* monoclinic HgSbO2F (P2_1/m): rVV10 (remark: without LO-TO splitting) ω_max(Γ) 575 cm⁻¹